Simulation summary

When Ca2Ag5 [No. 72] is calculated with DFT-r2SCAN, the total magnetic moment per atom is 0.00 μ_B/atom.
We ran r²SCAN+DMFT at 600 K with a fixed double counting, paramagnetic on L12 TaCo3 [No. 221] (double counting: fixed, kelvin: 600) and found that its band gap of the paramagnetic state from DMFT is 0.0 eV and its mass renormalisation factor within DMFT is 1.41.
We ran DFT-r2SCAN on Hf12Al4C9 [P-3m1] and found that its enthalpy of formation is -0.93 eV per atom.
We ran DFT-r2SCAN on a TaSbO5(110) slab [No. 14] and found that its surface formation energy is 1.19 J m⁻².